Simulation summary

[r2SCAN+rVV10 with HSE06 band edges] tetragonal HfO2 (001)/palmierite-type Sr3V2O8 (01-12) stack: valence band discontinuity ΔEv (positive if higher in HfO2) = 0.406 eV, conduction band discontinuity ΔEc (positive if higher in HfO2) = 1.48 eV
[r2SCAN+rVV10 with HSE06 band edges] P42/nmc ZrO2(100) on Pnma ScAlO3(001): valence band discontinuity ΔEv (positive if higher in ZrO2) = -0.338 eV, conduction band discontinuity ΔEc (positive if higher in ZrO2) = -1.18 eV
[r2SCAN+rVV10 with HSE06 band edges] rhombohedral RbPrSe2 (0001)/chalcopyrite CuBS2 (103) stack (remark: 4f levels left out): valence band discontinuity ΔEv (positive if higher in RbPrSe2) = 2.07 eV, conduction band discontinuity ΔEc (positive if higher in RbPrSe2) = 1.85 eV
[r2SCAN+rVV10 with HSE06 band edges] hexagonal PbI2 (0001) [4H polytype]/rhombohedral RbPrSe2 (0001) stack (remark: 4f levels left out): valence band discontinuity ΔEv (positive if higher in PbI2) = -2.97 eV, conduction band discontinuity ΔEc (positive if higher in PbI2) = -3.29 eV
[r2SCAN+rVV10 with HSE06 band edges] hexagonal MoSe2 (0001)/trigonal SrGeTeO6 (0001) stack: valence band discontinuity ΔEv (positive if higher in MoSe2) = 0.562 eV, conduction band discontinuity ΔEc (positive if higher in MoSe2) = -3.28 eV
[r2SCAN+rVV10 with HSE06 band edges] P42/mnm FeF2(101) on P42/mnm MgF2(101): valence band discontinuity ΔEv (positive if higher in FeF2) = 4.63 eV, conduction band discontinuity ΔEc (positive if higher in FeF2) = -1.29 eV
[r2SCAN+rVV10 with HSE06 band edges] hexagonal CdS (10-10)/rhombohedral CaGa2As2 (11-20) stack: valence band discontinuity ΔEv (positive if higher in CdS) = -2.61 eV, conduction band discontinuity ΔEc (positive if higher in CdS) = -0.819 eV
[r2SCAN+rVV10 with HSE06 band edges] cubic ZnS (110)/orthorhombic InGaN2 (100) [wurtzite (11-20)] stack: valence band discontinuity ΔEv (positive if higher in ZnS) = -0.287 eV, conduction band discontinuity ΔEc (positive if higher in ZnS) = 1.52 eV
[r2SCAN+rVV10 with HSE06 band edges] trigonal MgO2H2 (0001)/GaSe (0001) (P63/mmc) stack: valence band discontinuity ΔEv (positive if higher in MgO2H2) = -0.328 eV, conduction band discontinuity ΔEc (positive if higher in MgO2H2) = 4.42 eV
[r2SCAN+rVV10 with HSE06 band edges] cubic TlBr (110)/tetragonal La2O2Te (101) stack: valence band discontinuity ΔEv (positive if higher in TlBr) = -1.06 eV, conduction band discontinuity ΔEc (positive if higher in TlBr) = -1.83 eV
[r2SCAN+rVV10 with HSE06 band edges] cubic La2Hf2O7 (110)/half-Heusler NbFeSb (110) stack: valence band discontinuity ΔEv (positive if higher in La2Hf2O7) = -2.98 eV, conduction band discontinuity ΔEc (positive if higher in La2Hf2O7) = 1.67 eV
[r2SCAN+rVV10 with HSE06 band edges] trigonal Er2O2Se (01-11)/cubic LiBr (100) stack (remark: 4f levels left out): valence band discontinuity ΔEv (positive if higher in Er2O2Se) = 1.62 eV, conduction band discontinuity ΔEc (positive if higher in Er2O2Se) = -1.54 eV
[r2SCAN+rVV10 with HSE06 band edges] tetragonal KN3 (112)/hexagonal MoSe2 (0001) stack: valence band discontinuity ΔEv (positive if higher in KN3) = -0.304 eV, conduction band discontinuity ΔEc (positive if higher in KN3) = 3.81 eV
[r2SCAN+rVV10 with HSE06 band edges] cubic Tl2PtCl6 (111)/hexagonal MoSe2 (0001) stack: valence band discontinuity ΔEv (positive if higher in Tl2PtCl6) = -1.80 eV, conduction band discontinuity ΔEc (positive if higher in Tl2PtCl6) = -0.637 eV
[r2SCAN+rVV10 with HSE06 band edges] orthorhombic GeSe (100)/orthorhombic InSbS3 (001) stack: valence band discontinuity ΔEv (positive if higher in GeSe) = 1.62 eV, conduction band discontinuity ΔEc (positive if higher in GeSe) = 0.801 eV
[r2SCAN+rVV10 with HSE06 band edges] tetragonal AlInP2 (112) [zincblende (110)]/monoclinic Cu2SiSe3 (010) stack: valence band discontinuity ΔEv (positive if higher in AlInP2) = -0.606 eV, conduction band discontinuity ΔEc (positive if higher in AlInP2) = 0.168 eV